{"compound": "sodium gold cobalt oxide Na2AuCoO4", "space_group": "Pm, no. 6", "system": "(100) in-plane biaxial strain of -1%", "method": "r2SCAN", "magnetization M [μB/atom]": 0.00}